First-principles data

1. rhombohedral W₂Ca₃O₉ (R-3m): PET-MAD-S 1.6+D3(BJ) (machine-learned potential) volume per atom 11.8 Å^3/atom
2. rhombohedral AlLiC₂O₆ (R-3): PET-OMat-S (machine-learned potential) incompressibility 76 GPa
3. cubic Rh₂Zn (Fd-3m): OFR2 volume per atom 14.9 Å^3/atom
4. rhombohedral PtSrBaSi (R3m), lattice parameters set to BaSrPtGe values: HSE06 hybrid DFT calculated energy gap 0.00 eV
5. trigonal Al₂InP₂Sb (P3m1), (0001) in-plane biaxial strain of +3.6%, no out-of-plane cell relaxation: r2SCAN meta-GGA (remark: doubtful: the gap is so narrow that the bands may be crossed or inverted) calculated direct band gap 0.060 eV
6. tetragonal Y₂La₃Mg (P4/mmm): DFT-LDA ΔE_f -0.02 eV per atom
7. hexagonal Hf₄SiC₂As (P-6m2), lattice parameters set to Ti₄SiC₂As values: r2SCAN meta-GGA ⟨d_NN⟩ 2.284 Å, average nearest-neighbor distance at the 3-coordinate Hf site 2.183 Å
8. rhombohedral InLiO₂ (R-3m): CAM-B3LYP calculated direct band gap 7.305 eV
9. cubic RuLuNaH₆ (F-43m), +6.75% shear deformation between [110] and [001]: AM05 strain energy per atom 6.659 meV atom⁻¹, shear component of the stress tensor 3.434 GPa
10. trigonal SrSbAsO₆ (P312): LAK volume per atom 13.7 Å^3/atom
11. Ti6SeO5 (P-62m), +2% biaxial strain in the (10-10) plane: GFN1-xTB (tight binding) softest optical mode frequency at q = 0 (negative if unstable) -150.2 cm⁻¹
12. tetragonal InCuCa₂ (P4/mmm): r2SCAN-L volume per atom 25.1 Å^3/atom